Calculated properties

r2SCAN meta-GGA gives Sc2PdCu2 (P4/mbm) a volume per atom of 16.5 A^3/atom.
GGA-PBEsol predicts that IrRh2In4 (R-3m) has a volume per atom of 18.1 A^3/atom.